[r2SCAN meta-GGA] amorphous In-Ga-Zn-O (In:Ga:Zn = 4:2:3), In atom (bonded to 6 O; 3.84 Å from the defect) at interstitial H (charge -1; as H on metal; nearest metals Zn at 1.6 Å, In at 2.1 Å, In at 2.9 Å, In at 3.0 Å and In at 3.1 Å) (remark: not checked against measurements; a learned potential made the glass; usually not the lowest form at this charge; without the cell's charged background, about 0.2 eV higher per unit of positive charge; with the core hole its sign may differ): initial-state chemical shift of the In 1s binding energy from its mean in the defect-free film = -0.29 eV, In 1s BE shift (initial state only, same atom, defective minus pristine) = -0.14 eV
[r2SCAN+rVV10//rev-vdW-DF2] the reaction EtCpH* → (EtCp)* + H* on Ir(211), EtCpH: 1-ethylcyclopentadiene (remark: the same calculation in rev-vdW-DF2 missed its lab check): forward activation barrier from the adsorbed reactant = 0.67 eV, transition-state energy referenced to the vapor-phase reactant = -3.29 eV
[PBEsol + defect scattering theory] cubic Au (space group Fm3̄m), substitutional S (S_Au) in the off-centre configuration: residual resistivity per atomic percent in the dilute limit = 10.6 μΩ cm per at.%
[r2SCAN+rVV10] O vacancy near the interface between amorphous HfO₂ and monolayer WSe₂, HfO₂ on top, 3.5 Å into the amorphous HfO2 from interface 2, at a site bonded to 4 Hf, Fermi level at the VBM of monolayer WSe2, against O2 molecules (remark: one site in one model; not checked against measurements): formation energy of the 0 charge state = 6.34 eV
[DFT (PBEsol)] layered Al-doped Pca2₁ ZrO₂, Al on 6.25% of cation sites filling adjacent cation planes ⊥ b in turn, with compensating vacancies on 1.56% of O sites, stress-free, Zr30Al2O63 cell, single domain, axis 1 the long one and 3 along the polarization as counted from fluorite (remark: not checked against measurements): elastic modulus C44 = 70 GPa, elastic modulus C55 = 59 GPa, elastic modulus C66 = 95 GPa
[r2SCAN+rVV10//rev-vdW-DF2] the reaction MoBr4* + Si* → MoBr3* + SiBr* on Si-terminated Mo3Si(110) (remark: the same calculation in rev-vdW-DF2 missed its lab check; the saddle has no imaginary mode on a rigid slab; the barrier may be too low, as DFT didn't follow the whole path): barrier height from the separately adsorbed reactants = 0.53 eV
[r2SCAN meta-GGA] HfO2 (space group P21/c), baddeleyite structure, axes a < b < c, β = 100°, in shear on (110) along [00-1], other stresses relaxed: strain energy at 12.2% shear strain = 45.1 meV/atom
[DFT (PBEsol)] AlN in the NaCl (B1) structure containing 25% yttrium on the metal sites, stress-free, one quasi-random Al36Y12N48 cell (remark: not checked against measurements): a = 4.321 angstrom
[HSE06 hybrid DFT] Sn substituting for Mo in free-standing monolayer 2H-MoTe₂ (remark: such sites, shapes and spins missed their lab check): distance from Sn to the nearest Te atom, charge state q = +1 = 2.89 angstrom, atomic charge of Sn by Bader partitioning, total charge +1 = 0.91 e, distance from Sn to the nearest Te atom, charge state q = 0 = 2.87 angstrom, atomic charge of Sn by Bader partitioning, total charge 0 = 0.92 e, distance from Sn to the nearest Te atom, charge state q = -1 = 2.85 angstrom, atomic charge of Sn by Bader partitioning, total charge -1 = 0.93 e
[HISS] O vacancy near the amorphous ZrO₂/amorphous Al₂O₃ interface, 4.2 Å into the amorphous ZrO2 from interface 1, at a site bonded to 3 Zr, Fermi level at the VBM of amorphous ZrO2, against O2 molecules (remark: one site in one model; a nearby site is lower; a lower state of another sort isn't counted; a lower structure may be missing; not checked against measurements): formation energy of the +2 charge state = -3.26 eV
[r2SCAN-D4/SMD//B3LYP-D4] Ge-O bond breaking by H₃PO₄(aq) in a cluster model of germanium (GeH(GeH₃)₂-OH), 3 further explicit waters, etchant at 1 mol/L, associative path (remark: this method missed its lab check; rough, as its top isn't a saddle): effective activation Gibbs energy at 25 °C (maximum rise above the lowest preceding minimum, reactants included) = 49.4 kJ mol⁻¹, log10(k_Eyring/s⁻¹) per bond at 25 °C with 1 mol/L etchant = 4.1
[rev-vdW-DF2] the reaction CH3C(C)CCH2* → CH3C(C)CCH* + H* on Ru(0001) (remark: not checked against measurements): Δ_rE for separately adsorbed species = -0.32 eV
[CCSD(T)//ωB97X-D3(BJ)] dissociative electron capture by gaseous SiHBrI to give SiHBr + I⁻ (remark: not checked against measurements): thermochemical onset at 0 K = -1.14 eV
[r2SCAN meta-GGA] amorphous In-Ga-Zn-O (In:Ga:Zn = 1:1:2), Ga atom (bonded to 5 O; to 4 O without the defect; 3.75 Å from the defect) at an O vacancy (charge +2; the missing O was bonded to 2 Ga and 1 Zn; nearest metals Zn at 1.9 Å, Ga at 2.2 Å, Zn at 2.5 Å, Zn at 2.6 Å and Ga at 2.9 Å) (remark: such values missed their lab check; a learned potential made the glass; includes a lasting rearrangement of the glass): gallium-71 quadrupolar coupling C_Q = 17.4 MHz, electric field gradient asymmetry parameter = 0.59
[HSE06-D3(BJ)//r2SCAN+rVV10] a-SiO₂ (4.1 OH/nm²), reaction [C11H19O2]* + MoCl5 → Cl* + [C11H19O2]MoCl4 at a full inhibitor layer of 2,2,6,6-tetramethyl-3,5-heptanedione (enol) (bound by Hthd + OH* → C11H19O2* + H2O; 1.4 per nm²), 1.45 nm² cell (remark: not checked against measurements; from a constrained structure, not a true saddle; one patch of a glass that a learned potential made; the reference layer relaxed to a lower form; the slab has a lower form): transition-state energy referenced to the reactants at infinite separation = 3.29 eV, ΔE‡ (from the adsorbed state) = 4.10 eV
[r2SCAN ΔSCF on r2SCAN+rVV10 geometries] bare TiN(100), N atom (bonded to 2 C and Hf, and to Ti of the surface; N-C 1.46 Å, N-Hf 2.10 Å, N-surface Ti 2.39 Å) of intact adsorbed Hf(NMe2)4, coverage 0.86 per nm² (remark: its lab check passed, but had no case like this; the hole is probably overscreened in this small cell): N 1s core-level binding energy (CLBE, Fermi-level reference, aligned to one measured peak) = 399.54 eV, N 1s core-level shift with respect to the substrate line = 2.32 eV, screening component of the substrate-referenced nitrogen 1s binding-energy shift = 1.15 eV